crystal  space group  case  functional  result
InAl3N4  Amm2  -  r²SCAN  maximum distance from N to its first-shell neighbors 2.110 angstrom
GaAlN2  Pmmn  -3% biaxial strain parallel to (100)  r²SCAN  maximum distance from N to its first-shell neighbors 2.096 angstrom; perpendicular strain ε⊥ along the (100) normal 1.238 %
YMoN3  Ama2  -0.75% biaxial strain parallel to (010)  r²SCAN  maximum distance from N to its first-shell neighbors 2.152 angstrom; perpendicular strain ε⊥ along the (010) normal 0.735 %
Al4NP3  Amm2  -0.75% biaxial strain in the (001) plane  PBEsol  maximum distance from N to its first-shell neighbors 2.102 angstrom; perpendicular strain ε⊥ along the (001) normal 0.831 %